Calculated properties

With OFR2, we obtain for W2NbMo [P-1] a DOS within ~0.4 eV of EF of 0.454 states/eV per atom.
Calculations on ordered Mg0.5Zn0.5 [Cmmm, orthorhombic] with r2SCAN-L yield a DOS within ~0.4 eV of EF of 0.302 states/eV per atom.
With TASK, we obtain for Ni3Se5O [R3, rhombohedral] a DOS within ~0.4 eV of EF of 0.473 states/eV per atom.
With OFR2, we obtain for IrSn intermetallic [Cmcm, orthorhombic] a DOS within ~0.4 eV of EF of 0.430 states/eV per atom.
With HSE, we obtain for Ti4SiC3 [Pm-3m, cubic] a DOS within ~0.4 eV of EF of 0.113 states/eV per atom, a VRH shear modulus G of 138.7 GPa, a Hill-averaged Young's modulus of 341.6 GPa, a maximum zone-centre phonon frequency ω_max of the modelled cell of 654.6 cm^-1, a mixing energy relative to TiC and TiSi in the Fm-3m structure of 391.4 meV per atom and a Poisson's ratio νH in the Hill approximation of 0.232.
With GGA-PBEsol, we obtain for Sn6STe5 [P-3m1, trigonal] (in the Pb6STe5 lattice) (remark: doubtful) a DOS within ~0.4 eV of EF of 0.094 states/eV per atom.
Calculations on HfTa2Nb3C6 [P4/mmm] with HSE yield a DOS within ~0.4 eV of EF of 0.277 states/eV per atom.
Calculations on Ca2NiSbO6 [Fm-3m, cubic] with TM yield a DOS within ~0.4 eV of EF of 0.151 states/eV per atom.
With r2SCAN+SOC, we obtain for NbPt3S8 [P-3m1] a DOS within ~0.4 eV of EF of 0.307 states/eV per atom.
Calculations on ZrPtNiZn intermetallic [Imm2, orthorhombic] with r2SCAN+rVV10 yield a DOS within ~0.4 eV of EF of 0.616 states/eV per atom.
Calculations on TaSbO [P21/c, monoclinic] with TASK yield a DOS within ~0.4 eV of EF of 0.278 states/eV per atom.
With r²SCAN, we obtain for Ru5Co intermetallic [P4/mmm, tetragonal] a DOS within ~0.4 eV of EF of 1.095 states/eV per atom and a maximum zone-centre phonon frequency ω_max of the modelled cell of 257.7 cm^-1.
Calculations on Mn3PdPt2Ni6 intermetallic [C2/m, monoclinic] with r2SCAN+rVV10 yield a DOS within ~0.4 eV of EF of 0.629 states/eV per atom, a spin polarization P close to the Fermi level of -26.01 %, a largest atomic spin magnetic moment of 3.811 μB and a mixing energy relative to MnPtNi2 and MnPdNi2 in the P4/mmm structure of -1.582 meV per atom.
With HSE, we obtain for the lutetium scandium boride Lu3ScB8 [P6/mmm, hexagonal] (-1% (11-20) biaxial strain) a DOS within ~0.4 eV of EF of 0.219 states/eV per atom, a ΔE vs. the undeformed cell of 3.372 meV per atom and a mean in-plane normal stress in the tension-positive convention of -5.043 GPa.
Calculations on ordered YHf0.75Zr0.25Pb [C2/m, monoclinic] with MS-PBEl yield a DOS within ~0.4 eV of EF of 1.125 states/eV per atom.
With GGA-PBEsol, we obtain for Sr6Ir3Zn2Cd intermetallic [Cm, monoclinic] a DOS within ~0.4 eV of EF of 0.595 states/eV per atom, a VRH shear modulus G of 9.22 GPa, a Hill-averaged Young's modulus of 24.64 GPa, a maximum zone-centre phonon frequency ω_max of the modelled cell of 213.9 cm^-1, a mixing energy relative to Sr2IrZn and Sr2IrCd in the R3m structure of 0.735 meV per atom and a Poisson's ratio νH in the Hill approximation of 0.336.